PET-OMat-S (machine-learned potential) run on Cs2VI3F in Immm finished: volume = 38.7 Å³ per atom
hybrid DFT (HSE06) run on NbN in I41md, +1.2% biaxial strain in the (001) plane finished: calculated band gap = 0.90 eV [measured: unstrained NbN (δ, cubic, Fm-3m): band gap 0 eV (a metal, no gap)]
DFT-LDA run on LiBaOH in P4/nmm finished: hole mass (harmonic mean over directions) = 0.885 m_e, shear modulus (Hill average) = 38.94 GPa, Young's modulus (Hill average) = 97.01 GPa, elastic constant C11 = 114.4 GPa, elastic constant C12 = 62.02 GPa
DFT (PBEsol) run on LaAgCuIn3 in P-6m2 finished: volume = 22.0 Å³ per atom